polar o-phase (Pca21) ZrO₂ (111) film with 6 layers of metal ions and vacuum on both sides, polar axis c, with 1 × (OH⁻ added on the positive face and H⁺ added on the negative face), doped with 1 La for Zr and 1 interstitial H per 46 Å² cell, dopants in the middle layers / r2SCAN on r2SCAN+rVV10 geometries (remark: not checked against measurements) / doping reaction energy (reactants: H₂O and hexagonal La₂O₃, by-product: monoclinic ZrO₂): 0.382 eV per La